[PBEsol] PbTiO3 (P-1), Al substituting for Pb, 1 in 8 (remark: doubtful): cell spin magnetic moment = 0.332 μB, largest atomic spin magnetic moment = 0.054 μB
[PW91] monoclinic ordered NiGe0.5Si0.5 (100) (P21, monoclinic), thickness t = 4.7 Å: near-Fermi-level density of states (DOS, window half-width ≈ 0.2 eV) = 0.413 states/eV per atom
[PBEsol] trigonal InGaAlSb3 (11-20) (P3m1, trigonal), thickness t = 8.9 Å: CBM depth below vacuum = 4.0 eV
[HSE06@PBE] tetragonal Zr3GeO8 (I-42m, tetragonal), neutral O vacancy (4-fold site), 24 atoms per supercell: theoretical largest eigenvalue gap in the neighborhood of the Fermi level = 4.224 eV, theoretical energy gap between occupied and unoccupied states = 4.224 eV
[HSE06@PBE] orthorhombic Cd3SeTe2 (Imm2, orthorhombic): theoretical min. direct gap = 1.326 eV
[PBE+D3(BJ)] hexagonal WSTe (P63mc, hexagonal), two-dimensional structure, 5 layers thick (remark: doubtful): electron work function = 3.1 eV
[PBE] W, neutral interstitial W, supercell size: 32 atoms, reference: pure elements (remark: doubtful: it includes the strain energy of another functional's geometry): formation energy E_f = 13.8 eV
[PBE] SnSb (I-4m2), (100) surface, 15.1 Å film: near-Fermi-level density of states (DOS, window half-width ≈ 0.2 eV) = 0.513 states/eV per atom
[PBEsol] TiGeSi (Fdd2), (010) surface, 8.6 Å film: ⟨d_NN⟩ = 2.571 Å, slab thickness d between the centres of the outermost atoms = 6.733 Å, minimum distance between any two atoms = 2.541 Å
[HSE06@PBE] reidite (ZrSiO4) (I41/a, tetragonal), (001) surface, thickness t = 10.6 Å: ionization potential (IP) = 8.7 eV
[PBE+D3(BJ)] GaAl4As2P3 (P1): hole effective mass (harmonic mean over directions) = 0.283 m0
[HSE06] tetragonal ordered Sc0.5In0.5N (110) (P4/mmm, tetragonal), thickness t = 4.5 Å: ionization potential (IP) = 4.1 eV